Within HSE06 on r2SCAN geometries, a Ga atom (bonded to 4 O at 1.82 to 1.87 Å) in amorphous In-Ga-Zn-O (In:Ga:Zn = 2:3:1) (quenched sample no. 3, free of defects) (remark: such values missed their lab check; a learned potential made the glass) is found to have a quadrupole coupling C_Q of ⁷¹Ga of -7.5 MHz.
SiHCl3 adsorbed on bare wurtzite ZnO(10-10) (coverage 0.75 per nm², reacted: split into SiHCl2 (on O and Zn) and Cl (on Zn), 1 Si-Cl bond opened) was studied in RPBE-D3//r2SCAN+rVV10 (remark: not checked against measurements; other products may be lower), where its reactive adsorption energy from the gas (negative if exothermic) equals -2.49 eV.
Within ωB97X-D3(BJ), the gas-phase ligand exchange IrHF5 + SiH4 → IrH2F4 + SiH3F is found to have a Si-F distance (new bond in the second product) of 1.61 Å, a Si-F Mayer bond order (new bond in the second product) of 1.06 and a Hirshfeld charge on the Si in the second product of 0.43 e.
Within r2SCAN, an O atom (bonded to 2 In and 1 Ga; 2.86 Å from the defect) at interstitial H (charge -1; as H on metal; nearest metals Zn at 1.6 Å, In at 1.9 Å, Ga at 2.8 Å, In at 2.9 Å and Ga at 3.0 Å) in amorphous In-Ga-Zn oxide (In:Ga:Zn = 4:1:1) (remark: such values missed their lab check; a learned potential made the glass; usually not the lowest form at this charge; includes a lasting rearrangement of the glass) is found to have a quadrupole coupling C_Q of ¹⁷O of 3.49 MHz and a field-gradient asymmetry η of 0.26.